Calculated properties

SiH3⁺ formation from gas-phase SiH4 (e⁻ + SiH4 → SiH3⁺ + H + 2e⁻)
functional: CCSD(T)//ωB97X-D3(BJ)
remark: not checked against measurements
thermochemical threshold energy at 0 K: 11.99 eV

CoSi2 [Fm-3m], Au migration by the vacancy mechanism, on Si's site, paired with a vacancy of Si
functional: PBEsol on r²SCAN geometries
remark: not checked against measurements; the host rearranges differently round the pair and the lone vacancy
solute-vacancy binding energy (positive if they attract): 0.97 eV

Ru(0001) (clean surface), surface Ru atom (bonded to 9 Ru, and to Al and C of the adsorbate; 0.1 Å above the adsorbate-free surface's top heavy atom; one of 2 alike) beside intact adsorbed AlHMe2, coverage 0.99 × 10¹⁴ cm⁻²
functional: RPBE ΔSCF on r²SCAN+rVV10 geometries
remark: its lab check passed, but had no case like this; at best metastable, as a reacted form is lower
core-level Ru 3d5/2 binding energy (from the Fermi level, calibrated to one measured line): 279.69 eV
core-level Ru 3d5/2 binding-energy shift (relative to the substrate's own line): -0.30 eV

monoclinic hafnium dioxide (HfO2) [P2_1/c], baddeleyite phase, a < b < c, β = 100°, uniaxial compression along [001], all other stress components relaxed
functional: DFT (r2SCAN)
strain energy (at 0.8% compressive strain): 0.5 meV/atom
strain energy (at 2% compressive strain): 2.9 meV/atom
strain energy (at 4% compressive strain): 11.3 meV/atom
strain energy (at 6% compressive strain): 25.2 meV/atom
strain energy (at 8% compressive strain): 44.5 meV/atom
strain energy (at 10% compressive strain): 68.9 meV/atom